First-principles data

compound, space group, functional, result
RbSc(SeO3)(SeO4), R-3m, r2SCAN shifted to the HSE06 gap, onset of direct absorption at 1 per μm 5.75 eV; theoretical onset above band gap 0.20 eV; onset of direct absorption at 10 per μm 6.43 eV; direct absorption at 589 nm 0.00 per μm; efficiency of an ideal solar cell 0.5 μm thick by direct absorption 0.0 %
Ba2PtZn6Al, R-3m, r²SCAN, interband ε2 (0.5 eV) 86; interband ε2 (0.75 eV) 52; interband ε2 (1 eV) 29; interband ε2 (1.25 eV) 27; interband ε2 (1.5 eV) 29; interband ε2 (2 eV) 20
Zr5FeSn3, P63/mcm, r²SCAN, Curie temperature 293 K; mean field temperature 502 K; Curie Weiss temperature 502 K; magnon bandwidth 195 meV
La2Ni2Ga3Sn, Cmmm, r²SCAN, field gradient Vzz (La) 3.35 ×10²¹ V/m²; field gradient's asymmetry (La) 0.23; quadrupole coupling size (La) 16.7 MHz; highest NQR line (La) 3.55 MHz; field gradient Vzz (Ni) -2.49 ×10²¹ V/m²; field gradient's asymmetry (Ni) 0.24